Task: estimate the B3LYP-D4/C-PCM result for TS1 in water for HF breaking the Si-O linkage of Si(CH3)(OH)2-OSiH3 (cluster model for a low-k organosilicate dielectric) (no further explicit waters, etchant at 1 mol/L, associative path; at this point: Si-F forms and H transfer).
Answer: internuclear distance of the scissile Si–O bond to the leaving group 1.650 Å, unsigned wavenumber of the imaginary mode 302 cm^-1, forming Si–F bond distance 2.223 Å and angle between the forming bond and the leaving-group bond 162 degrees

Q: What does B3LYP-D4/C-PCM give for the intermediate in the aqueous cleavage of the Si-O bond of Si(CH3)2(OH)-OSiH3 (a cluster model of a low-k organosilicate) by HO2⁻ (keeping its O-O bond) (3 further explicit waters, etchant at 1 mol/L, associative path; at this point: adduct)?
A: The internuclear distance of the scissile Si–O bond to the leaving group is 1.821 Å.

Q: What does B3LYP-D4/C-PCM give for the second transition state in the aqueous cleavage of the Si-O bond of Si(OSiH3)(CH3)2-OSiH3 (a low-k organosilicate cluster model) by H2PO4⁻ (3 further explicit waters, etchant at 1 mol/L, associative path; at this point: Si-O breaks and H transfer)?
A: The internuclear distance of the scissile Si–O bond to the leaving group is 2.064 Å and the unsigned wavenumber of the imaginary mode is 115 cm^-1.

Task: estimate the B3LYP-D4/C-PCM result for the second transition state in the aqueous cleavage of the Si-O bond of SiF3-OAl(OH)3⁻ (a cluster model of a silicate of Al) by water (3 further explicit waters, in pure water, associative path; at this point: H transfer).
Answer: internuclear distance of the scissile Si–O bond to the leaving group 1.604 Å and unsigned wavenumber of the imaginary mode 466 cm^-1

Q: What does B3LYP-D4/C-PCM give for the first transition state in the aqueous acid hydrolysis of the Si-O bond of Si(OH)F2-OSiH3 (a cluster model of SiO2) with H3O⁺ (no further explicit waters, etchant at 1 mol/L, associative path; at this point: Si-O forms and H transfer)?
A: The internuclear distance of the scissile Si–O bond to the leaving group is 1.718 Å, the unsigned wavenumber of the imaginary mode is 94 cm^-1, the forming Si–O bond distance is 2.403 Å and the angle between the forming bond and the leaving-group bond is 71 degrees.

Q: What does B3LYP-D4/C-PCM give for transition state no. 3 for the aqueous hydrolysis of the Si-O bond in the SiO2 cluster model Si(OSiH3)F2-OSiH3 by H2O (6 further explicit waters, in pure water, associative path; at this point: Si-O breaks and H transfer)?
A: The internuclear distance of the scissile Si–O bond to the leaving group is 2.236 Å and the unsigned wavenumber of the imaginary mode is 154 cm^-1.

Task: estimate the B3LYP-D4/C-PCM result for the third transition state in the aqueous cleavage of the Si-O bond of Si(CH2CH2CF3)(OH)2-OSiH3 (a cluster model of a low-k film or a silane's monolayer) by HF with H3O⁺ (3 further explicit waters, etchant at 1 mol/L, its parts already together, associative path; at this point: H transfer).
Answer: internuclear distance of the scissile Si–O bond to the leaving group 1.975 Å and unsigned wavenumber of the imaginary mode 335 cm^-1

Task: estimate the B3LYP-D4/C-PCM result for the 2nd intermediate of Si-O scission in SiO2 wet etching (etchant HF, water solvent, cluster model Si(OH)2F-OSi(OH)3) (6 further explicit waters, etchant at 1 mol/L, associative path; at this point: adduct).
Answer: internuclear distance of the scissile Si–O bond to the leaving group 1.968 Å